DFT results

Crystal & Space group & Method & Average Nb-site bond length (8 nearest neighbors) [Å] \\
\hline
TaNb2Mo8 & C2/m & r²SCAN & 2.779 \\
Nb4W & C2/m & r²SCAN & 2.835 \\